HISS predicts that an N vacancy close to the Si3N4/Al0.25Ga0.75N interface for the two polar orientations of Al0.25Ga0.75N (3.9 Å into the Al0.25Ga0.75N from interface 1, the metal face, (0001), of Al0.25Ga0.75N against Si3N4, at a site bonded to 4 Ga, Fermi level at the VBM of Al0.25Ga0.75N, against N2 molecules) (remark: one site in one model; not checked against measurements) has an E_form(q = +3) of -1.35 eV, an E_form(q = +2) of -0.25 eV, an E_form(q = +1) of 0.77 eV, an E_form(q = 0) of 4.33 eV and an E_form(q = -1) of 8.16 eV.
LAK on r2SCAN geometries predicts that a Ga atom (bonded to 5 O; 2.96 Å from the defect) at an O vacancy holding one H (charge -1; as H on metal; the missing O was bonded to 2 In and 2 Ga; nearest metals In at 1.6 Å, In at 2.1 Å, Ga at 2.2 Å, Ga at 2.3 Å and Zn at 3.4 Å) in amorphous 2:3:1 indium-gallium-zinc oxide (remark: such values missed their lab check; a learned potential made the glass; metals trap two of the electrons, and in HSE06 such forms are almost never as stable as charge +1) has a ⁷¹Ga QCC (C_Q) of 9.6 MHz.
r²SCAN gives an O atom (bonded to 3 In and 1 Zn; 3.78 Å from the defect) at interstitial H (charge +1; as a hydroxyl; nearest metals Zn at 2.5 Å, Zn at 2.5 Å, In at 2.7 Å, In at 3.0 Å and In at 3.0 Å) in a-InZnO (In:Zn = 1:1) (remark: such values missed their lab check; a learned potential made the glass) a C_Q (e²qQ/h) of ¹⁷O of 3.80 MHz and an electric-field-gradient (EFG) asymmetry η of 0.50.
binary-encounter-Bethe (BEB) theory on G0W0 levels//ωB97X-D3(BJ) predicts that gaseous FeCpH(CO)2 (name: dicarbonyl(cyclopentadienyl)hydridoiron) (remark: not checked against measurements) has a total electron impact ionisation cross-section at 10 eV of 0.389 Å², a total electron impact ionisation cross-section at 12 eV of 1.25 Å², a total electron impact ionisation cross-section at 15 eV of 2.82 Å², a total electron impact ionisation cross-section at 20 eV of 6.84 Å², a total electron impact ionisation cross-section at 30 eV of 13.4 Å² and a total electron impact ionisation cross-section at 50 eV of 19.5 Å².
r2SCAN ΔSCF on r2SCAN+rVV10 geometries gives an N atom (in C2H6N; bonded to 2 C, and to Ge of the surface) of the adsorbed product of the step Zr(NMe2)4 → Zr(NMe2)3* + NMe2* on clean Ge(100)-p(2×2) surface with asymmetric dimers (coverage 0.78 per nm²) (remark: its lab check passed, but had no case like this; the product may have lower forms) a N 1s BE (vs. E_vac of the adsorbate-free surface, one-point calibration to experiment) of 402.61 eV.
LDA gives a parallel bilayer of CdI2-type ZnI2 in AbC CaB stacking (sites lettered from the bottom, anions in capitals) (remark: not checked against measurements) a stacking energy relative to AbC AbC of 61.35 meV per unit cell and a d_int (distance between the layers' facing atomic planes) of 4.109 angstrom.
r²SCAN predicts that an O atom (bonded to 1 In, 1 Ga and 2 Zn; 3.13 Å from the defect) at an O vacancy holding two H (charge +2; as one H on metal and a hydroxyl; the missing O was bonded to 3 In and 1 Zn; nearest metals In at 2.0 Å, Zn at 2.3 Å, In at 2.4 Å, In at 2.8 Å and Zn at 2.8 Å) in amorphous 2:1:3 indium-gallium-zinc oxide (remark: such values missed their lab check; a learned potential made the glass) has a C_Q (e²qQ/h) of ¹⁷O of 2.51 MHz and an electric-field-gradient (EFG) asymmetry η of 0.19.
ωB97M-V/SMD//B3LYP-D4 gives Si-O bond breaking in Si(OH)3-OSi(CH3)3 by acid hydrolysis with aqueous H3O⁺, as a cluster model of a silylated oxide or low-k film (3 further explicit waters, etchant at 1 mol/L, associative path) (remark: this method missed its lab check; probably too high, as the hydronium must stay beside the bond) a gas-phase electronic term ΔE‡_gas of the Gibbs energy of activation at 25 °C of -42.5 kJ/mol, an implicit solvation term in ΔG‡ (25 °C) of 61.8 kJ/mol, a ZPE contribution to ΔG‡ at 25 °C of 8.8 kJ/mol, a thermal enthalpy contribution to the Gibbs free energy of activation at 25 °C of -6.1 kJ/mol and a −TΔS‡ at 25 °C of 67.3 kJ/mol.
transition-state theory on HSE06-D3(BJ)//r2SCAN+rVV10 gives the ligand transfer Cl* + H(Me2amd) → Me2amd* + HCl (Me2amd = N,N'-dimethylacetamidinate), which hands Me2amd to the added Co atom (originally bonded to 4 Cl) on (10-14) surface of CoCl2 with one extra CoCl2 unit (1.49 nm² cell) (remark: r2SCAN+rVV10 missed its lab check on barriers; the products lie above the transition state) a base-10 logarithm of the forward rate constant in s⁻¹ at 150 °C, with the adsorbed state as the initial state of -4.5, a base-10 logarithm of the forward rate constant in s⁻¹ at 250 °C, with the adsorbed state as the initial state of -0.9 and a base-10 logarithm of the forward rate constant in s⁻¹ at 350 °C, with the adsorbed state as the initial state of 1.6.
HSE06 on r2SCAN+rVV10 geometries predicts that an AbbA BcA-stacked parallel MgCl2-on-GaS heterobilayer (sites lettered from the bottom, anions in capitals, strained to a common lattice) (remark: not checked against measurements) has a valence band edge E_v relative to the upper vacuum level (at fractional position 0.25 along the line from Γ to K) of -6.675 eV, a VBM weight on layer 1 from the bottom of 98 %, a VBM weight on layer 2 from the bottom of 2 %, a conduction band edge at M with respect to the vacuum level above the slab of -3.469 eV, a fraction of the CBM probability density in layer 1 from the bottom of 99 % and a fraction of the CBM probability density in layer 2 from the bottom of 1 %.
r2SCAN molecular dynamics predicts that the recoil ejection of Cl from the surface of reconstructed amorphous Al2O3 with OH, plus 3.6 HCl per nm² (kick along the outward normal to the Cl atom, which has no covalent bonds to the surface and is outermost, 1.11 nm² cell at 0 K, one trajectory after a recoil of 6.957 eV) (remark: a learned potential made the glass) has an instantaneous restoring force experienced by Cl at time 68.68 fs of 0.82 eV/Å, an instantaneous restoring force experienced by Cl at time 82.18 fs of 0.62 eV/Å and an instantaneous restoring force experienced by Cl at time 95.68 fs of 0.45 eV/Å.
B3LYP-D4/C-PCM gives the second transition state in the aqueous cleavage of the Si-N bond of Si(OSi(OH)3)(OH)2-NHSiH3 (a cluster model of nitride with silica on it) by two HF (3 further explicit waters, etchant at 1 mol/L, its parts already together, associative path; at this point: Si-N breaks) a length of the Si–N bond to the leaving group of 2.371 angstrom and a magnitude of the imaginary wavenumber of 169 cm-1.